First-principles data

Calculations on the gas-phase DEA pathway of ZnCl(OAc) with ZnCl⁻ as the ionic fragment and OAc as the neutral fragment with r2SCAN-D4//ωB97X-D3(BJ) (remark: not checked against measurements) yield a thermochemical threshold energy at 0 K of 1.97 eV.